We ran HSE06 on oxygen vacancy with 2 incorporated hydrogen atoms near the interface of amorphous HfO₂ on amorphous SiO₂ (1.2 Å into the amorphous HfO2 from interface 1) (remark: one site in one model; the passivant doesn't stay bonded at the defect; this method missed its lab check) and found that its (+4/+2) charge transition level above the VBM of amorphous HfO₂ is 2.84 eV.